First-principles data

Formula  Symmetry  Case  Method  Energy of formation [eV per atom]
Mo16Ta18SrAs4  P4/mmm  non-spin-polarized  r²SCAN+rVV10  -0.3